Calculated properties

## Cs$_{2}$KRhF$_{6}$ [Fm$\bar{3}$m, #225]
r²SCAN+rVV10 results
volume: 18.1 Å³/atom

## Tl$_{3}$HgBr$_{5}$ [I4/mcm, #140]
r²SCAN+rVV10 results
lowest optical vibration at Γ: -14 cm⁻¹
highest vibration at Γ, with the longitudinal shift: 179 cm⁻¹